First-principles data

BaMgCu2 (R3m); DFT-PBEsol (remark: without LO-TO splitting); highest Γ-point phonon frequency 228 cm^-1
Y2ScInN4 (Pmmm); MACE-MPA-0 (machine-learned potential) (remark: without LO-TO splitting); highest Γ-point phonon frequency 565 cm^-1
Zr4GeSi (I422), (100) biaxial strain, ε = -3%; MACE-MPA-0 (machine-learned potential) (remark: without LO-TO splitting); highest Γ-point phonon frequency 257 cm^-1
WV2TaC4 (R3m); DFT-PBEsol (remark: without LO-TO splitting); highest Γ-point phonon frequency 712 cm^-1
TaRhIrAl (Pmmm); DFT-r2SCAN (remark: without LO-TO splitting); highest Γ-point phonon frequency 317 cm^-1
BeZnSeTe (R3m); PET-OMat-S (machine-learned potential) (remark: without LO-TO splitting); highest Γ-point phonon frequency 505 cm^-1
Al4CN2O (I-42m); DFT-r2SCAN (remark: without LO-TO splitting); highest Γ-point phonon frequency 839 cm^-1
Mg2Cd2HgTe5 (R3m); DFT-r2SCAN (remark: without LO-TO splitting); highest Γ-point phonon frequency 272 cm^-1
LiTiRhPb (F-43m), under uniaxial strain of +1% in the [001] direction, other dimensions fixed; DFT-PBEsol (remark: without LO-TO splitting); highest Γ-point phonon frequency 382 cm^-1
MgAgSe2O6 (C2/m), uniaxial strain ∥ [100]: -1.2%; DFT-r2SCAN (remark: without LO-TO splitting); highest Γ-point phonon frequency 918 cm^-1
Cd2SeTe (I-42d); PET-OMAD-S (machine-learned potential) (remark: without LO-TO splitting); highest Γ-point phonon frequency 181 cm^-1
NbMo2CrO6 (R3); DFT-r2SCAN (remark: doubtful; without LO-TO splitting); highest Γ-point phonon frequency 640 cm^-1
WPdPt (Cmcm), +1.2% biaxial strain in the (100) plane; DFT-r2SCAN (remark: without LO-TO splitting); highest Γ-point phonon frequency 221 cm^-1
SrHfO3 (Cmcm), (010) biaxial strain, ε = +1.5%; DFT-PBEsol (remark: without LO-TO splitting); highest Γ-point phonon frequency 796 cm^-1
NbCu3 (I4/mmm); DFT-r2SCAN (remark: without LO-TO splitting); highest Γ-point phonon frequency 239 cm^-1
TlGaAl3As5 (Imm2); GFN1-xTB (tight binding) (remark: without LO-TO splitting); highest Γ-point phonon frequency 339 cm^-1
4H-Ge, under biaxial strain of +3.6% in the (11-20) plane, other dimensions fixed; GFN1-xTB (tight binding) (remark: without LO-TO splitting); highest Γ-point phonon frequency 207 cm^-1 [measured: unstrained Ge (diamond type, Fd-3m): highest zone-centre phonon = 301 cm⁻¹ (Raman scattering)]
Sr2CrNbO6 (C2/m), under an applied pressure of 6 GPa; DFT-HSE06 (remark: not the ground state; without LO-TO splitting); highest Γ-point phonon frequency 890 cm^-1
Ti2PtRhCu2Al2 (P-4m2); SevenNet-0 (machine-learned potential) (remark: doubtful: it relaxed to a cell whose proportions differ from the given one's by over 8%; without LO-TO splitting); highest Γ-point phonon frequency 262 cm^-1
Ni5Ag3 (Cmmm), keeping the Pd5Ag3 lattice; DFT-PBEsol (remark: without LO-TO splitting); highest Γ-point phonon frequency 169 cm^-1
Cs3RbS2 (P-4m2), under an applied pressure of 0.5 GPa; DFT-r2SCAN (remark: without LO-TO splitting); highest Γ-point phonon frequency 182 cm^-1
Li2Sr2BrCl5 (P1); MACE-MPA-0 (machine-learned potential) (remark: without LO-TO splitting); highest Γ-point phonon frequency 296 cm^-1
Ga7P3As2Sb2 (R3m); PET-OMat-S (machine-learned potential) (remark: without LO-TO splitting); highest Γ-point phonon frequency 347 cm^-1
MgZn2CdS2Se2 (Pm); DFT-r2SCAN (remark: without LO-TO splitting); highest Γ-point phonon frequency 346 cm^-1